Calculated properties

## Nb5Mo4Ru (P4/mmm)
r2SCAN results
absorptive part of the interband relative permittivity at 0.5 eV: 144
absorptive part of the interband relative permittivity at 0.75 eV: 49
absorptive part of the interband relative permittivity at 1 eV: 48
absorptive part of the interband relative permittivity at 1.25 eV: 42
absorptive part of the interband relative permittivity at 1.5 eV: 34
absorptive part of the interband relative permittivity at 2 eV: 26